Computed values

crystal; case; theory; remark; result
Ga₂O₃ with an amorphous structure; "O atom (neighbours Ga at 1.83 Å (which has 4 O), Ga at 1.85 Å (4 O); 3.94 Å from the defect) at an O vacancy holding one H (charge -1; as H on metal; the missing O was bonded to 3 Ga; nearest metals Ga at 1.4 Å, Ga at 1.7 Å, Ga at 2.1 Å, Ga at 3.1 Å and Ga at 3.5 Å)"; LAK on r2SCAN geometries; "such values missed their lab check; a learned potential made the glass; metals trap two of the electrons"; "¹⁷O quadrupolar coupling constant C_Q 4.33 MHz; quadrupolar asymmetry 0.65"
W(110) (clean surface); O atom (bonded to C, and to W of the surface) of intact adsorbed W(CO)6, coverage 0.88 × 10¹⁴ cm⁻²; PBEsol ΔSCF on r2SCAN+rVV10 geometries; "its lab check passed, but had no case like this; partly dissociated, with a bond stretched by over 18%; at best metastable, as a reacted form is lower"; O 1s binding energy (referenced to the Fermi level, calibrated to one measured line) 531.21 eV
periclase (magnesium monoxide); Al_Mg–Vac_O pair, charge +1, atom: Mg with 5 O at 2.08 to 2.12 Å, 2.1 Å from the defect; PBEsol ΔSCF on r2SCAN geometries; "such values missed their lab check, which had only other elements; the frozen core may make Mg's shifts 10 to 20% too large"; change in magnesium 2p binding energy from its perfect-crystal value 0.12 eV
bare, unpassivated NiSi(010) (space group No. 62, Pnma setting, b shortest); Ni atom (bonded to 4 C, and to Si and 2 Ni of the surface) of intact adsorbed Ni(CO)4, coverage 0.89 × 10¹⁴ cm⁻²; r2SCAN ΔSCF on r2SCAN+rVV10 geometries; "its lab check passed, but had no case like this; the thin slab distorts; the surface is metastable, as it has a lower form; partly dissociated, with a bond stretched by over 18%; its calibration, in a metal, may not carry over; at best metastable, as a reacted form is lower; less sure for a transition metal in a compound"; Ni 2p3/2 binding energy (referenced to the Fermi level, calibrated to one measured line) 854.06 eV
BN in the cubic F-43m structure with 6.25% of the B atoms replaced by Sn (5.3×10²¹ cm⁻³); neutral dopants in a periodic supercell, undoped r2SCAN lattice parameters, without SOC; HSE06 on r2SCAN geometries; "not checked against measurements; the Fermi level is uncertain"; penetration of the Fermi level into the conduction band 1.059 eV
H₃O⁺-assisted cleavage of the Zr–O bond by HF in water for the Zr(OH)F₂-OZr(OH)₃ cluster model of ZrO₂; explicit solvation by 3 extra waters, 1 molar etchant in preassociated form, bond from metal to entering group formed first; ωB97M-V/C-PCM//B3LYP-D4; "this method missed its lab check; includes the metal's uptake of water; the metal may hold too few waters; forms with a further bridge, which can be much lower, were left out"; "Gibbs free energy of the reactant complex relative to the separated reactants at 25 °C -180.8 kJ/mol; relative Gibbs energy of TS1 (Zr-F formation, 25 °C, separated reactants taken as zero) -170.2 kJ/mol; relative Gibbs energy of intermediate 1 (bond intact, new group other than H2O on the metal center, 25 °C, separated reactants = 0) -229.3 kJ/mol; ΔG‡ of TS2 (2 H transfers) measured from the separated reactants at 25 °C -182.8 kJ/mol; second-intermediate free energy referenced to the free reactants (bond not yet broken, entering group other than water bonded to the metal, 25 °C) -232.5 kJ/mol; ΔG‡ for Zr-O bond cleavage via TS3 measured from the separated reactants at 25 °C -184.3 kJ/mol"
the reaction CH2CCHCC* → CH2CCH* + C2* on Al/Cu-terminated η2-CuAl(001) (axes b < c < a); -; optB88-vdW//rev-vdW-DF2; "the same calculation in rev-vdW-DF2 missed its lab check; the surface itself rearranges"; activation barrier relative to the adsorbed reactant 1.78 eV
the reaction W(CH3)6* → W(CH2)(CH3)5* + H* on Si-terminated tetragonal WSi2(112) precovered with 3.2 N(CH3)2 per nm²; 1.24 nm² cell; harmonic transition-state theory on r2SCAN+rVV10//rev-vdW-DF2; "the same calculation in rev-vdW-DF2 missed its lab check on clean surfaces' barriers; may be too fast, as any rise to the separated fragments isn't counted"; "base-10 logarithm of the forward reaction rate constant in s⁻¹ at 200 °C -2.0; base-10 logarithm of the forward reaction rate constant in s⁻¹ at 300 °C 0.6; base-10 logarithm of the forward reaction rate constant in s⁻¹ at 400 °C 2.5; log10 of the reactive sticking coefficient at 300 °C, neglecting site blocking by the layer -10.9"